Computed values

Formula, System, Theory, Remark, Mean length of the stretching bonds [Å], Cartesian force constant between the bond's two atoms (along the bond) [eV/Å²]
(0001) surface of α-quartz SiO2 bearing 9.7 geminal silanols per nm², "band of the antisymmetric Hf-Cl stretch of Cl bonded to Hf (2 modes per cell) at the reacting site after the step O-H* + HfCl4 → O-HfCl3* + HCl, lateral cell size 1.4 nm²", r2SCAN+rVV10, the product may have lower forms, 2.345, 13.1